{"compound": "rock-salt AgCl", "space_group": "Fm-3m", "method": "PBE+D3", "hole mass (harmonic mean over directions) [m_e]": 0.689}
{"compound": "BaAl2HfO6", "space_group": "R32", "method": "PBE", "hole mass (harmonic mean over directions) [m_e]": 1.112}
{"compound": "zirconium tetrachloride (ZrCl4)", "space_group": "P2/c", "system": "-3% uniaxial strain along [100]", "method": "optB88-vdW", "remark": "doubtful", "hole mass (harmonic mean over directions) [m_e]": 1.536}
{"compound": "SrPbTi2O6", "space_group": "I-42m", "method": "PBE", "remark": "doubtful", "hole mass (harmonic mean over directions) [m_e]": 1.208}
{"compound": "ordered Ba0.25Ca0.75O", "space_group": "C2/m", "method": "revTPSS", "hole mass (harmonic mean over directions) [m_e]": 0.931}
{"compound": "ordered W0.5Mo0.5S2", "space_group": "C2/m", "system": "at 6 GPa", "method": "PBE+D3(BJ)", "hole mass (harmonic mean over directions) [m_e]": 0.534}
{"compound": "ScInAlN3", "space_group": "P3m1", "method": "PBEsol", "remark": "doubtful", "hole mass (harmonic mean over directions) [m_e]": 0.697}
{"compound": "LaYIn2O6", "space_group": "P3m1", "system": "at 9 GPa", "method": "mBJ", "hole mass (harmonic mean over directions) [m_e]": 3.836}